Computed values

Task: estimate the harmonic transition-state theory on rev-vdW-DF2 result for *BBr3 → *BBr2 + *Br over Mo(111) (remark: this method missed its lab check on barriers).
Answer: log10 of the backward rate constant in s⁻¹ (300 °C, per site at unit coverages) 5.3

Task: estimate the harmonic transition-state theory on RPBE//rev-vdW-DF2 result for the CH3CH2OH* → CH3CHOH* + H* step on the (0001) facet of Ru precovered with 1.3 DMBD per nm² (1.59 nm² cell, dmbd: 2,3-dimethylbutadiene).
Answer: log10 of the backward rate constant in s⁻¹ (300 °C, per site at unit coverages) 7.5

Q: What does harmonic transition-state theory on optB88-vdW//rev-vdW-DF2 give for the reaction Ir(MeCp)(cod)* + O* → Ir(cyclo[CCH2CH2CHCHCH2CH2CH])(MeCp)* + OH* on Ir(111) (cod: 1,5-cyclooctadiene) (remark: the same calculation in rev-vdW-DF2 missed its lab check on barriers; an adsorbate's ring lies on the surface, and has nearly left its metal; a lower path, on which other bonds change too, may exist)?
A: The log10 of the backward rate constant in s⁻¹ (300 °C, per site at unit coverages) is -13.2.

Q: What does harmonic transition-state theory on RPBE//rev-vdW-DF2 give for the reaction Ni(iPr-dad)* → Ni* + iPr-dad* on Ni/Si-terminated NiSi(111) (iPr-dad: 1,4-diisopropyl-1,4-diazabutadiene) (remark: the surface itself rearranges; the saddle has no imaginary mode on a rigid slab)?
A: The log10 of the backward rate constant in s⁻¹ (300 °C, per site at unit coverages) is 0.3.

Task: estimate the harmonic transition-state theory on optB88-vdW//rev-vdW-DF2 result for the HCl* to Cl* + H* step over Si-terminated NbSi2(10-12) pre-covered by O at 13.7 per nm² (simulation cell of 1.53 nm² in the surface plane) (remark: the same calculation in rev-vdW-DF2 missed its lab check on clean surfaces' barriers; the surface itself rearranges; the layer rearranges into a lower form than its reference; the layer has a lower arrangement that the search missed; counts from the reactant's rearranged layer; the top may be too high, as its layer is in a higher form than the reactant's; may include a further rebuilding of the surface; a lower path, on which other bonds change too, may exist; no saddle, as the path falls straight to the products).
Answer: log10 of the backward rate constant in s⁻¹ (300 °C, per site at unit coverages) -6.2

Q: What does harmonic transition-state theory on r²SCAN+rVV10//rev-vdW-DF2 give for Si3H8* → SiH3SiHSiH3* + H* on I-precovered, Si-terminated tetragonal MoSi2(112) (5.6 I/nm²) (simulation cell of 1.24 nm² in the surface plane) (remark: the same calculation in rev-vdW-DF2 missed its lab check on clean surfaces' barriers; the surface itself rearranges; the layer rearranges into a higher form than its reference, and a lower one may exist; the barrier may be far too high, as the path may not begin at the reactant's lowest pose; the search may have missed a lower arrangement of the layer)?
A: The log10 of the backward rate constant in s⁻¹ (300 °C, per site at unit coverages) is 1.3.

Q: What does harmonic transition-state theory on RPBE//rev-vdW-DF2 give for the reaction Ru(C6H6)(chd)* → Ru(cyclo[CH2CHCHCHCHCH])(C6H6)* + H* on Al/Ru-terminated RuAl(110) (chd: 1,3-cyclohexadiene) (remark: an adsorbate's ring lies on the surface, and has nearly left its metal; the barrier may be too low, as DFT didn't follow the whole path)?
A: The log10 of the backward rate constant in s⁻¹ (300 °C, per site at unit coverages) is 3.0.

Task: estimate the harmonic transition-state theory on RPBE//rev-vdW-DF2 result for the reaction ScCp2* + AlH3Cl* → ScHCp2* + AlH2Cl* on Al/Sc-terminated Al3Sc(111) (remark: an adsorbate's ring lies on the surface, and has nearly left its metal; only an estimate, as no saddle converged).
Answer: log10 of the backward rate constant in s⁻¹ (300 °C, per site at unit coverages) 7.9

Task: estimate the harmonic transition-state theory on r²SCAN+rVV10//rev-vdW-DF2 result for the reaction TaCl* → Ta* + Cl* on Si-terminated TaSi2(10-12) precovered with 15.7 Si per nm² (1.53 nm² cell) (remark: the same calculation in rev-vdW-DF2 missed its lab check on clean surfaces' barriers; the surface itself rearranges; the layer rearranges into a lower form than its reference; an adsorbed state may be short-lived; the layer has a lower arrangement that the search missed; the layer rearranges into a higher form than its reference, and a lower one may exist; the layer is metastable; only an estimate, as no saddle converged).
Answer: log10 of the backward rate constant in s⁻¹ (300 °C, per site at unit coverages) 10.3

Task: estimate the harmonic transition-state theory on optB88-vdW//rev-vdW-DF2 result for the surface reaction NiCl2* → NiCl* + Cl* on nickel-terminated δ-Ni2Si(100) (axes b < a < c) precovered with 13.4 silicon atoms/nm² (simulation cell of 1.05 nm² in the surface plane) (remark: the same calculation in rev-vdW-DF2 missed its lab check on clean surfaces' barriers; the surface itself rearranges; the saddle is mainly another motion than the bond's breaking).
Answer: log10 of the backward rate constant in s⁻¹ (300 °C, per site at unit coverages) 5.7

Task: estimate the harmonic transition-state theory on RPBE//rev-vdW-DF2 result for the dissociation of adsorbed HCOOH into adsorbed CHOH and O on the Rh(111) surface precovered with 1.9 MeCp ligands per nm² (simulation cell of 1.57 nm² in the surface plane).
Answer: log10 of the backward rate constant in s⁻¹ (300 °C, per site at unit coverages) 6.0 and log10 of the reaction probability per collision from the gas (300 °C, if the layer doesn't block it) -15.6

Task: estimate the harmonic transition-state theory on rev-vdW-DF2 result for the reaction AlCpI2* → AlCpI* + I* on Al/Cu-terminated η2-CuAl(001) (axes b < c < a) (remark: this method missed its lab check on barriers; an adsorbate has partly split; the barrier may be too low, as DFT didn't follow the whole path).
Answer: log10 of the backward rate constant in s⁻¹ (300 °C, per site at unit coverages) 12.2

Q: What does harmonic transition-state theory on optB88-vdW//rev-vdW-DF2 give for CH2N(ads) → CH2(ads) + N(ads) on Ti5Si3(0001) with mixed Si/Ti termination (remark: the same calculation in rev-vdW-DF2 missed its lab check on barriers; the program warned about an electronic state; an adsorbed atom has sunk below the surface)?
A: The log10 of the backward rate constant in s⁻¹ (300 °C, per site at unit coverages) is -21.1.

Task: estimate the harmonic transition-state theory on rev-vdW-DF2 result for the reaction Zn(C2H5)(acac)* → Zn(C2H5)* + acac* on Co(0001) (acac: acetylacetonate) (remark: this method missed its lab check on barriers; the path may not begin at the reactant's pose; no saddle, as the path falls straight to the products).
Answer: log10 of the backward rate constant in s⁻¹ (300 °C, per site at unit coverages) 8.8 and log10 of the reaction probability per collision from the gas (300 °C) 0.0

Q: What does harmonic transition-state theory on RPBE//rev-vdW-DF2 give for the SiH2CH3–H bond-breaking step SiH3CH3* → SiH2CH3* + H* on Si-terminated CoSi2(111) with 3.6 CO nm⁻² preadsorbed (simulation cell of 1.12 nm² in the surface plane)?
A: The log10 of the backward rate constant in s⁻¹ (300 °C, per site at unit coverages) is 6.7.

Task: estimate the harmonic transition-state theory on optB88-vdW//rev-vdW-DF2 result for the reaction TaH(NH3)Cp2* → Ta(NH3)Cp2* + H* on N-terminated ε-TaN(10-11) (remark: the same calculation in rev-vdW-DF2 missed its lab check on barriers; the barrier may be far too high, as the path may not begin at the reactant's lowest pose).
Answer: log10 of the backward rate constant in s⁻¹ (300 °C, per site at unit coverages) 0.2

Task: estimate the harmonic transition-state theory on RPBE//rev-vdW-DF2 result for the elementary step Si3H8* → SiH3SiH2* + SiH3* on the Si-terminated tetragonal WSi2(112) slab bearing 12.9 O per nm² (simulation cell of 1.24 nm² in the surface plane) (remark: the surface itself rearranges; the layer rearranges into a higher form than its reference, and a lower one may exist; may include a further rebuilding of the surface; a lower path may have been missed; no saddle, and the path may rise further).
Answer: log10 of the backward rate constant in s⁻¹ (300 °C, per site at unit coverages) -6.9 and log10 of the reaction probability per collision from the gas (300 °C, if the layer doesn't block it) -32.9

Q: What does harmonic transition-state theory on RPBE//rev-vdW-DF2 give for the reaction HCl* + O* → OH* + Cl* on Si/Ti-terminated C54-TiSi2(131) (axes a < b < c) (remark: a reactant or product has no intact minimum)?
A: The log10 of the backward rate constant in s⁻¹ (300 °C, per site at unit coverages) is -3.9.